First-principles data

We ran DFT-LDA on ordered AgGa0.5In0.5S2 (space group #82) and found that its theoretical smallest direct gap is 0.500 eV.

When InGa5AlP7 (space group R3m) is calculated with PET-MAD-S 1.6 (machine-learned potential), the energy of formation is -0.51 eV/atom.

When sinoite (disilicon dinitride oxide) is calculated with GW (G0W0@PBEsol), the theoretical smallest direct gap is 7.137 eV.

When Br4HfI2Rb2 (space group #12) (+2.4% uniaxial strain along [010], other dimensions held) is calculated with r2SCAN meta-GGA, the static permittivity is 7.5.

When AsB2NbTa2 (space group #38) is calculated with RPA@r²SCAN, the energy of formation is -0.08 eV/atom.

We ran r²SCAN+D3(BJ) on Ca2O4Pd (space group #65) and found that its static permittivity is 10.2.

We ran optB88-vdW on ScSI (space group R-3m) (remark: without LO-TO splitting) and found that its top optical phonon is 312 cm-1.

When MgRh6Si4 (space group #187) is calculated with r²SCAN+SOC, the density of states within about 0.4 eV of the Fermi level is 0.353 states/eV per atom.